DFT results

Task: estimate the DFT-r2SCAN result for arsenopyrite-type IrN2.
Answer: harmonic mean of the directional hole effective masses 0.387 m_e

Task: estimate the DFT-r2SCAN result for tetragonal Pb3Hg2S4Se (space group No. 119) (constrained to the Cd3Hg2S4Se lattice).
Answer: harmonic mean of the directional hole effective masses 0.699 m_e